{"formula": "MoIrCo", "sg": "P21/m", "xc": "MACE-MPA-0 (machine-learned potential)", "remark": "without LO-TO splitting", "highest optical phonon frequency at Γ [cm^-1]": 209}
{"formula": "CrRu2ZnN", "sg": "P4/mmm", "xc": "PBEsol", "remark": "without LO-TO splitting", "highest optical phonon frequency at Γ [cm^-1]": 536}
{"formula": "Bi3RuSc2O9", "sg": "P-3m1", "xc": "SevenNet-l3i5 (machine-learned potential)", "remark": "without LO-TO splitting", "highest optical phonon frequency at Γ [cm^-1]": 828}
{"formula": "W2MnPtNi2", "sg": "P4mm", "xc": "PET-OMat-S (machine-learned potential)", "remark": "not the ground state; without LO-TO splitting", "highest optical phonon frequency at Γ [cm^-1]": 260}
{"formula": "Ti3Pd3GeSi2", "sg": "Imm2", "xc": "SevenNet-0 (machine-learned potential)", "remark": "without LO-TO splitting", "highest optical phonon frequency at Γ [cm^-1]": 273}
{"formula": "ordered Ta0.5Nb0.5W", "sg": "Pmmm", "xc": "SG4", "remark": "without LO-TO splitting", "highest optical phonon frequency at Γ [cm^-1]": 256}
{"formula": "Ba4Ti3O10", "sg": "I4/mmm", "xc": "MACE-MPA-0 (machine-learned potential)", "remark": "without LO-TO splitting", "highest optical phonon frequency at Γ [cm^-1]": 642}
{"formula": "Co3Al2B2", "sg": "Cmmm", "xc": "PBEsol", "remark": "without LO-TO splitting", "highest optical phonon frequency at Γ [cm^-1]": 878}
{"formula": "Hf4Ni3Zn", "sg": "P4/mmm", "xc": "PBEsol", "remark": "without LO-TO splitting", "highest optical phonon frequency at Γ [cm^-1]": 178}
{"formula": "Pt3HgIn2", "sg": "P4/mmm", "xc": "PET-MAD-S 1.6 (machine-learned potential)", "remark": "without LO-TO splitting", "highest optical phonon frequency at Γ [cm^-1]": 159}
{"formula": "InScSe2", "sg": "P4/mmm", "xc": "PBEsol", "remark": "without LO-TO splitting", "highest optical phonon frequency at Γ [cm^-1]": 169}
{"formula": "C4H10F4GeS2", "sg": "P21/c", "case": "P = 1.5 GPa", "xc": "r2SCAN+D3(BJ)", "remark": "without LO-TO splitting", "highest optical phonon frequency at Γ [cm^-1]": 3202}
{"formula": "InAlO3", "sg": "R3c", "case": "-3% equibiaxial strain in (10-10), other strain components zero", "xc": "PBEsol", "remark": "without LO-TO splitting", "highest optical phonon frequency at Γ [cm^-1]": 741}
{"formula": "H4Pb2CuO4I2", "sg": "P4mm", "xc": "SevenNet-l3i5 (machine-learned potential)", "remark": "without LO-TO splitting", "highest optical phonon frequency at Γ [cm^-1]": 3443}
{"formula": "MgCd5SeTe5", "sg": "P3m1", "xc": "PET-OMat-S (machine-learned potential)", "remark": "without LO-TO splitting", "highest optical phonon frequency at Γ [cm^-1]": 247}
{"formula": "MgAc2O4", "sg": "I4/mmm", "xc": "SevenNet-0 (machine-learned potential)", "remark": "without LO-TO splitting", "highest optical phonon frequency at Γ [cm^-1]": 570}